DFT results

GGA-PBEsol run on KNbO3 (space group Amm2), +0.8% biaxial strain in the (010) plane finished: lowest optical-branch frequency at the BZ center (negative for an imaginary mode) = -130.1 cm⁻¹, mean high-frequency relative permittivity = 5.534, static refractive index n(0) averaged over directions = 2.353; vs experiment: unstrained KNbO3 (Amm2): electronic permittivity = 4.5 (single crystal, at 1060 nm, square of refractive index at 1.06 um), refractive index = 2.23
r²SCAN run on MgCN2 (space group R-3m), +1% uniaxial strain along [0001] finished: lowest optical-branch frequency at the BZ center (negative for an imaginary mode) = 258.6 cm⁻¹
rev-vdW-DF2 run on hexagonal N (space group #194) finished: lowest optical-branch frequency at the BZ center (negative for an imaginary mode) = -59.49 cm⁻¹
GGA-PBEsol run on orthorhombic NbGa (space group #63) finished: lowest optical-branch frequency at the BZ center (negative for an imaginary mode) = 96.03 cm⁻¹
r²SCAN run on tetragonal NiZn8 (space group #139), constrained to the NiAg8 lattice finished: lowest optical-branch frequency at the BZ center (negative for an imaginary mode) = 18.36 cm⁻¹
GGA-PBEsol run on orthorhombic Be4SO3 (space group #38), +2% biaxial (001) strain at constant perpendicular cell length finished: lowest optical-branch frequency at the BZ center (negative for an imaginary mode) = 139.8 cm⁻¹, mean high-frequency relative permittivity = 3.905, static refractive index n(0) averaged over directions = 1.976
MACE-MPA-0 (machine-learned potential) run on tetragonal NaCl2 (space group #139) finished: lowest optical-branch frequency at the BZ center (negative for an imaginary mode) = 27.80 cm⁻¹
PET-OMat-S (machine-learned potential) run on orthorhombic ZrSi2 (space group #63), at p = 3 GPa finished: lowest optical-branch frequency at the BZ center (negative for an imaginary mode) = 156.6 cm⁻¹
GGA-PBEsol run on trigonal Ni2Al2Ge (space group #164) finished: lowest optical-branch frequency at the BZ center (negative for an imaginary mode) = 134.5 cm⁻¹
HSE run on tetragonal CaPdNiP2 (space group #119), +3.6% [001] uniaxial strain, lateral dimensions fixed finished: lowest optical-branch frequency at the BZ center (negative for an imaginary mode) = 74.73 cm⁻¹
PET-OMat-S (machine-learned potential) run on trigonal NaGeO6I (space group #149), -3% (0001) biaxial strain finished: lowest optical-branch frequency at the BZ center (negative for an imaginary mode) = 148.2 cm⁻¹
GGA-PBEsol run on tetragonal AuGaSe2 (space group #122) finished: lowest optical-branch frequency at the BZ center (negative for an imaginary mode) = -30.73 cm⁻¹
r²SCAN run on monoclinic YTaO4 (space group #12) finished: lowest optical-branch frequency at the BZ center (negative for an imaginary mode) = 45.84 cm⁻¹, directionally averaged lattice thermal conductivity κ_L at 300 K = 6.708 W/m-K, average κ_L at 300 K (isotopically pure) = 6.711 W/m-K
rVV10 run on trigonal AlAsGeSe (space group #156) finished: lowest optical-branch frequency at the BZ center (negative for an imaginary mode) = 59.02 cm⁻¹
r²SCAN run on BaSi6N8O (space group Imm2), -3.6% biaxial strain in the (001) plane finished: lowest optical-branch frequency at the BZ center (negative for an imaginary mode) = 82.88 cm⁻¹, mean high-frequency relative permittivity = 3.994, static refractive index n(0) averaged over directions = 1.998
GGA-PBEsol run on trigonal Cu3In3SeS5 (space group #157) finished: lowest optical-branch frequency at the BZ center (negative for an imaginary mode) = 39.48 cm⁻¹
SevenNet-0+D3(BJ) (machine-learned potential) run on LaHfSbO6 (space group P312) finished: lowest optical-branch frequency at the BZ center (negative for an imaginary mode) = 98.31 cm⁻¹
SevenNet-l3i5 (machine-learned potential) run on rhombohedral CaRhF6 (space group #148) finished: lowest optical-branch frequency at the BZ center (negative for an imaginary mode) = 94.34 cm⁻¹
GGA-PBEsol run on Mg2Y6Ga3Si (space group I4mm), -1.6% biaxial strain in the (001) plane finished: lowest optical-branch frequency at the BZ center (negative for an imaginary mode) = 79.14 cm⁻¹
r²SCAN run on monoclinic Pb2HgSn3Se6 (space group #12) finished: lowest optical-branch frequency at the BZ center (negative for an imaginary mode) = -37.04 cm⁻¹
r²SCAN run on monoclinic Ba2LaBiO6 (space group #12), -4.5% [010] uniaxial strain, lateral dimensions fixed finished: lowest optical-branch frequency at the BZ center (negative for an imaginary mode) = 36.66 cm⁻¹
LDA run on GaAlTe3 (space group R3c) finished: lowest optical-branch frequency at the BZ center (negative for an imaginary mode) = 53.52 cm⁻¹
r²SCAN run on Cu2CdGeTe2Se2 (space group C2) finished: lowest optical-branch frequency at the BZ center (negative for an imaginary mode) = 46.31 cm⁻¹
CHGNet 0.3.0 (machine-learned potential) run on cubic Mn2CoIn (space group #216) (remark: not the ground state) finished: lowest optical-branch frequency at the BZ center (negative for an imaginary mode) = 112.3 cm⁻¹
MACE-MPA-0 (machine-learned potential) run on monoclinic LuWO4 (space group #13), +2.4% (010) biaxial strain finished: lowest optical-branch frequency at the BZ center (negative for an imaginary mode) = 79.35 cm⁻¹
HSE run on tetragonal BaCdW2O8 (space group #119) finished: lowest optical-branch frequency at the BZ center (negative for an imaginary mode) = -114.9 cm⁻¹
r²SCAN run on cubic Ba2ZnWO6 (space group #225), +2.4% (110) biaxial strain finished: lowest optical-branch frequency at the BZ center (negative for an imaginary mode) = 78.05 cm⁻¹
r2SCAN+D3(BJ) run on CdGa2O4 (space group Fd-3m), on the lattice of CdIn2O4 finished: lowest optical-branch frequency at the BZ center (negative for an imaginary mode) = 79.68 cm⁻¹, mean high-frequency relative permittivity = 4.888, static refractive index n(0) averaged over directions = 2.211, birefringence (n_e − n_o) = 0.000
GGA-PBEsol run on tetragonal La4Ag3Zn (space group #123), at p = 8 GPa finished: lowest optical-branch frequency at the BZ center (negative for an imaginary mode) = 45.36 cm⁻¹
PET-OMAD-S (machine-learned potential) run on rhombohedral Ba2AuCu (space group #160), +2.4% [1-100] uniaxial strain, lateral dimensions fixed finished: lowest optical-branch frequency at the BZ center (negative for an imaginary mode) = 48.26 cm⁻¹
GGA-PBEsol run on hexagonal Zr3CoPtNiAl3 (space group #174) finished: lowest optical-branch frequency at the BZ center (negative for an imaginary mode) = 120.0 cm⁻¹
PET-MAD-S 1.6 (machine-learned potential) run on rhombohedral HgSiF6 (space group #148), constrained to the HgGeF6 lattice finished: lowest optical-branch frequency at the BZ center (negative for an imaginary mode) = 89.03 cm⁻¹